Computed values

the process AsO2Br(g) + e⁻ → AsO2(g) + Br⁺(g) + 2e⁻ was studied in r2SCAN-D4//ωB97X-D3(BJ) (remark: not checked against measurements), where its 0 K thermochemical threshold energy equals 13.92 eV.
the gas-phase dissociative ionization e⁻ + GaH2(OtBu) → GaH(OtBu) + H⁺ + 2 e⁻ was studied in B2GP-PLYP-D3(BJ)//ωB97X-D3(BJ) (remark: not checked against measurements), where its 0 K thermochemical threshold energy equals 16.84 eV.
Within r2SCAN-D4//ωB97X-D3(BJ), the CHFCl⁻ + H dissociation channel of electron attachment to an isolated CH2FCl molecule (remark: not checked against measurements) is found to have a 0 K thermochemical threshold energy of 3.01 eV.
the reaction BiH2(g) + e⁻ → BiH(g) + H⁻(g) was studied in CCSD(T)//ωB97X-D3(BJ) (remark: not checked against measurements), where its 0 K thermochemical threshold energy equals 1.36 eV.